DFT results

Within harmonic transition-state theory on rev-vdW-DF2, the reaction Ni(CH2CHCH2)(Cp)* → Ni(CH2CHCH2)* + (Cp)* on Al-terminated NiAl(100) (remark: this method missed its lab check on barriers) is found to have a log10(kf/s⁻¹) at 200 °C of 10.4, a log10(kf/s⁻¹) at 300 °C of 10.9, a log10(kf/s⁻¹) at 400 °C of 11.2, a log10 of the reverse rate coefficient in s⁻¹ per surface site at 300 °C, for unit coverages of the reacting species of 0.8 and a log10 of the reaction probability per incident gas molecule at 300 °C of 0.0.
Within harmonic transition-state theory on r2SCAN+rVV10//rev-vdW-DF2, the reaction Cu(iPr-amd)* + H* → Cu* + HiPr-amd* on Al/Cu-terminated η2-CuAl(001) (axes b < c < a) (HiPr-amd: N,N'-diisopropylacetamidine, iPr-amd: N,N'-diisopropylacetamidinate) (remark: the same calculation in rev-vdW-DF2 missed its lab check on barriers) is found to have a log10(kf/s⁻¹) at 200 °C, per site at unit coverages of -1.6, a log10(kf/s⁻¹) at 300 °C, per site at unit coverages of 0.9, a log10(kf/s⁻¹) at 400 °C, per site at unit coverages of 2.7 and a log10 of the reverse rate coefficient in s⁻¹ per surface site at 300 °C, for unit coverages of the reacting species of 6.9.